compound; space group; method; remark; lowest optical phonon at the zone centre (negative if imaginary) [cm⁻¹]
intermetallic MnPtPd2; P4/mmm; DFT-PBEsol; -; 132.1
gold gallium telluride (AuGaTe2); I4/mcm; PET-MAD-S 1.6 (machine-learned potential); doubtful: it relaxed to a cell whose proportions differ from the given one's by over 8%; -59.11
intermetallic PdCoCu4; Pmmm; EAM (force field); -; 63.71
intermetallic CsMg2Zn2Bi3; R-3m; PET-MAD-S 1.6 (machine-learned potential); -; 30.29
NiIr3Ga4; Im-3m; PET-OMat-S (machine-learned potential); -; 75.49
Li3AuS2; R32; MACE-MPA-0 (machine-learned potential); -; -104.5
TiAuNiGa; F-43m; PET-OMat-S (machine-learned potential); -; 68.03
Ag2ZnBr2I2; P1; GFN1-xTB (tight binding); -; 38.23